When a neutral rhodium monovacancy in MgY$_2$Rh (space group P4/mmm) (32-atom simulation cell) is calculated with optB88-vdW, the density of electronic states g(E) within roughly 0.4 eV on either side of the Fermi level is 0.781 states/eV per atom.
When an arsenic-on-bismuth substitution in La$_2$Sc$_2$Bi$_2$P (space group I4/mmm) (1 out of 10) is calculated with HSE, the density of electronic states g(E) within roughly 0.4 eV on either side of the Fermi level is 0.659 states/eV per atom.
We ran r²SCAN on a bismuth-on-copper substitution in PtCu$_3$ (space group Pm$\bar{3}$m) (1 out of 24) and found that its density of electronic states g(E) within roughly 0.4 eV on either side of the Fermi level is 0.305 states/eV per atom.
We ran HSE on ScTa$_5$Nb$_3$ (space group Imm2) and found that its density of electronic states g(E) within roughly 0.4 eV on either side of the Fermi level is 1.064 states/eV per atom and its mixing energy relative to ScNb$_8$ and ScTa$_8$ in the I4/mmm structure is -7.557 meV per atom.
When Mn$_2$V$_3$O$_8$ (space group C2/m) is calculated with HSE, the density of electronic states g(E) within roughly 0.4 eV on either side of the Fermi level is 0.001 states/eV per atom and the highest spin magnetic moment among all atomic sites is 4.347 μB.
When a nickel-on-platinum substitution (site 1 of 2) in Co$_5$Pt$_2$Pd (space group R3m) (25% Ni doping) is calculated with r2SCAN+rVV10, the density of electronic states g(E) within roughly 0.4 eV on either side of the Fermi level is 0.918 states/eV per atom, the spin polarization around the Fermi energy is -68.79 %, the total magnetization of the cell is 21.33 μB and the highest spin magnetic moment among all atomic sites is 2.106 μB.
We ran r²SCAN on Hf$_2$TaNbCr$_2$N$_6$ (space group C2) and found that its density of electronic states g(E) within roughly 0.4 eV on either side of the Fermi level is 0.377 states/eV per atom, its spin polarization around the Fermi energy is 26.32 % and its highest spin magnetic moment among all atomic sites is 2.852 μB.
We ran rSCAN on an aluminum-on-platinum substitution (site 2 of 2) in RhPt$_4$Cu$_7$ (space group P$\bar{3}$m1) (25% Al doping) and found that its density of electronic states g(E) within roughly 0.4 eV on either side of the Fermi level is 0.540 states/eV per atom.
We ran DFT-LDA on SnGe (space group R3m) and found that its density of electronic states g(E) within roughly 0.4 eV on either side of the Fermi level is 0.093 states/eV per atom.
When Ba3SrAu8Al4Sn4 (space group I4mm) is calculated with r²SCAN (remark: doubtful), the density of electronic states g(E) within roughly 0.4 eV on either side of the Fermi level is 0.425 states/eV per atom.
When CaLa2Te3 (space group P-3m1) is calculated with r2SCAN+SOC, the density of electronic states g(E) within roughly 0.4 eV on either side of the Fermi level is 0.470 states/eV per atom.
When an iron-on-manganese substitution in Mn$_4$Al$_{13}$Si$_4$ (space group I$\bar{4}$m2) (1 out of 8) is calculated with GGA-PBEsol, the density of electronic states g(E) within roughly 0.4 eV on either side of the Fermi level is 0.462 states/eV per atom, the spin polarization around the Fermi energy is 4.60 %, the total magnetization of the cell is 3.088 μB and the highest spin magnetic moment among all atomic sites is 0.506 μB.